Simulation summary

SnGe5Te6 (space group Pm, monoclinic), neutral Te monovacancy (site 3 of 4), 24 atoms per supercell by DFT (PBEsol) -> calculated energy gap between occupied and unoccupied states 0.000 eV
CuMoO4-III (space group P-1) by PBEsol+U (remark: not the ground state) -> calculated energy gap between occupied and unoccupied states 0.000 eV
Ga4BAs5 (space group R3m, rhombohedral), neutral B monovacancy, 40 atoms per supercell by SG4 -> calculated energy gap between occupied and unoccupied states 0.000 eV
La5Ru3Al2 (space group I213), neutral Al vacancy, 40-atom cell by r2SCAN meta-GGA -> calculated energy gap between occupied and unoccupied states 0.000 eV
Hg7SeTe6 (space group Cm, monoclinic) by HISS -> calculated energy gap between occupied and unoccupied states 0.028 eV
α-Ga2O3 (space group R-3c), V substituting for Ga, 1 in 16 by HSE06 hybrid DFT -> calculated energy gap between occupied and unoccupied states 3.020 eV, cell spin magnetic moment 2 Bohr magnetons, maximum atom-resolved spin moment 1.645 Bohr magnetons
stannite-type silver zinc tin sulfide, Gd incorporated on the Ag sublattice, substituted fraction x = 1/8 by DFT (PBEsol) -> calculated energy gap between occupied and unoccupied states 0.000 eV
SnHfS3Se (space group Imm2, orthorhombic) by DFT-LDA -> calculated energy gap between occupied and unoccupied states 0.048 eV
Hg2MgTe3 (space group P3m1, trigonal), Se incorporated on the Te sublattice (site 3 of 6), substituted fraction x = 1/18 by r2SCAN+D3(BJ) -> calculated energy gap between occupied and unoccupied states 0.071 eV
ilmenite-type zinc metatitanate (space group R-3, rhombohedral), Au incorporated on the Zn sublattice, substituted fraction x = 1/8 by HSE06 hybrid DFT -> calculated energy gap between occupied and unoccupied states 1.893 eV, cell spin magnetic moment 1 Bohr magnetons, maximum atom-resolved spin moment 0.546 Bohr magnetons
K2NaCrF6 (space group Fm-3m), neutral F interstitial, 30-atom cell by HSE06 hybrid DFT -> calculated energy gap between occupied and unoccupied states 3.211 eV, cell spin magnetic moment 8 Bohr magnetons, maximum atom-resolved spin moment 2.567 Bohr magnetons
SnAg2Se3 (space group Cm, monoclinic) by DFT (PBEsol) -> calculated energy gap between occupied and unoccupied states 0.021 eV
CuBiMo2O8 (space group P1), neutral Bi-on-Mo antisite (5-fold site), 36-atom cell by r2SCAN meta-GGA (remark: doubtful) -> calculated energy gap between occupied and unoccupied states 0.566 eV
chalcopyrite copper indium sulfide, Rh incorporated on the Cu sublattice, substituted fraction x = 1/8 by optB88-vdW (remark: doubtful: the moment doesn't fit the electron count, so bands are partly filled on this k-mesh) -> calculated energy gap between occupied and unoccupied states 0.000 eV
Ga4BAs4Sb (space group R3m, rhombohedral), neutral Sb-on-As antisite defect (site 3 of 4), 40 atoms per supercell by HSE06 hybrid DFT -> calculated energy gap between occupied and unoccupied states 0.000 eV
ZrLi2K2Te4 (space group C222, orthorhombic), Nb incorporated on the Zr sublattice, substituted fraction x = 1/4 by HSE06 hybrid DFT -> calculated energy gap between occupied and unoccupied states 1.290 eV, cell spin magnetic moment 1 Bohr magnetons, maximum atom-resolved spin moment 0.735 Bohr magnetons